First-principles data

| formula | space group | system | functional | result |
|---|---|---|---|---|
| W2V2Ge3Si5 | P4mm | - | PBEsol | density of states within about 0.4 eV of the Fermi energy 0.326 states/eV per atom; Voigt–Reuss–Hill shear modulus 152.6 GPa; Young's modulus (Voigt–Reuss–Hill average) 362.0 GPa; single-crystal elastic constant C11 421.4 GPa; single-crystal elastic constant C12 43.91 GPa; single-crystal elastic constant C13 95.08 GPa |
| Ti4Ta4SiGe3 | Amm2 | +2.4% biaxial strain in the (100) plane | optB88-vdW | density of states within about 0.4 eV of the Fermi energy 0.645 states/eV per atom |
| AlB2 | P6/mmm, no. 191 | - | PBEsol | density of states within about 0.4 eV of the Fermi energy 0.124 states/eV per atom |
| SSnTe | F-43m, no. 216 | - | SCAN | density of states within about 0.4 eV of the Fermi energy 0.287 states/eV per atom |
| SnTiZr2 | P4/mmm, no. 123 | - | r2SCAN | density of states within about 0.4 eV of the Fermi energy 1.191 states/eV per atom; highest Γ-point phonon frequency of the simulation cell 211.2 cm-1 |
| BaCu3O5Sr | Amm2, no. 38 | - | PBEsol | density of states within about 0.4 eV of the Fermi energy 0.282 states/eV per atom; Voigt–Reuss–Hill shear modulus 46.11 GPa; Young's modulus (Voigt–Reuss–Hill average) 121.1 GPa; highest Γ-point phonon frequency of the simulation cell 600.5 cm-1; E_mix (ref. Sr2Cu3O5 and Ba2Cu3O5, both Cmmm) 12.65 meV per atom; νH 0.313 |
| Co6Sc3TiZr2 | Cmmm, no. 65 | - | PBEsol | density of states within about 0.4 eV of the Fermi energy 0.777 states/eV per atom; spin polarization ratio near the Fermi energy 6.57 %; Voigt–Reuss–Hill shear modulus 59.42 GPa; Young's modulus (Voigt–Reuss–Hill average) 155.7 GPa; highest Γ-point phonon frequency of the simulation cell 292.9 cm-1; largest on-site spin moment 0.636 Bohr magnetons |
| NbS8Ta2V | Pmm2, no. 25 | - | r2SCAN+rVV10 | density of states within about 0.4 eV of the Fermi energy 0.299 states/eV per atom; largest on-site spin moment 1.397 Bohr magnetons |
| Al3N2P | P3m1, no. 156 | - | PBEsol | density of states within about 0.4 eV of the Fermi energy 0.068 states/eV per atom |
| PdPtSi | P4/nmm, no. 129 | - | WC | density of states within about 0.4 eV of the Fermi energy 0.190 states/eV per atom |
| alpha-Sc | - | - | LDA | density of states within about 0.4 eV of the Fermi energy 1.647 states/eV per atom |
| Ca3N6W2 | I4/mmm, no. 139 | - | HSE06 | density of states within about 0.4 eV of the Fermi energy 0.056 states/eV per atom |
| NbW2MoSi8 | Cmmm | - | r2SCAN | density of states within about 0.4 eV of the Fermi energy 0.202 states/eV per atom |
| Al2GaIr6Zn3 | Immm, no. 71 | - | HSE06 | density of states within about 0.4 eV of the Fermi energy 0.194 states/eV per atom |
| OsRh2Ta | C2/m, no. 12 | - | PBEsol | density of states within about 0.4 eV of the Fermi energy 0.683 states/eV per atom |
| SnGeSi4 | P3m1 | +0.8% uniaxial strain along [0001] | PBEsol | density of states within about 0.4 eV of the Fermi energy 0.111 states/eV per atom; E_strained − E_unstrained 0.668 meV per atom; uniaxial stress (+ tensile, − compressive) 1.154 GPa |